DFT results

formula	symmetry	system	method	result
CaAuAs	P63mc	-	GGA-PBEsol	formation energy -0.9 eV/atom
WTaCo$_8$Al$_2$	P3m1	-	GGA-PBEsol	net magnetic moment 0.2 μB/atom
YScZnIn	P$\bar{4}$3m	-	r²SCAN	volume 23 Å³/atom
CuAl6	I4/mmm	-	r²SCAN	lattice constant a 2.811 Å; lattice constant c 26.77 Å; density 3.539 g/cm³; mean distance to the nearest neighbour 2.712 Å; shortest distance from Cu to its first shell of neighbours 2.589 Å; longest distance from Cu to its first shell of neighbours 2.811 Å
HfMnRhIr	P$\bar{4}$2m	-	PBEsol+DMFT	largest lasting moment of a d shell in the paramagnet 3.948 μB; largest instantaneous moment of a d shell 4.053 μB
Ag3BiSe4	Pmn21	-	r²SCAN	density of states within about 0.4 eV of the Fermi level 0.526 states/eV per atom; energy relative to the Pc structure -19.15 meV/atom
Au$_4$Cu$_3$Hg	I4/mmm	-	MACE-MPA-0 (machine-learned potential)	elastic constant C44 31.54 GPa; Poisson's ratio (Hill average) 0.408; longitudinal speed of sound in a polycrystal 3.126 km/s; transverse speed of sound in a polycrystal 1.234 km/s; elastic Debye temperature 164.1 K
Y$_3$C$_2$	R$\bar{3}$m	(11$\bar{2}$0)-plane biaxial strain: +1.6%, cell clamped out of plane	r²SCAN	density of states within about 0.2 eV of the Fermi level 0.250 states/eV per atom